Task: estimate the MACE-MPA-0+D3(BJ) (machine-learned potential) result for ordered Ge0.5Si0.5P (Cm).
Answer: bulk modulus B 44 GPa

Q: What does MACE-MPA-0 (machine-learned potential) give for the (100) surface plane of CsO3Cl (Pmn2_1) (13.1 Å thin film)?
A: The surface energy per unit area is 0.22 J m-2.

Task: estimate the DFT-PBE result for Ta2WPtGe4 (tantalum tungsten platinum germanide) (Pm).
Answer: mean nearest-neighbour (NN) distance of germanium for a coordination number of 6 2.692 Å

Q: What does DFT-PBEsol give for the (010) surface of FeCoB2 (Pmc21) (7.8 Å film)?
A: The magnetization M is 0.46 Bohr magnetons per atom.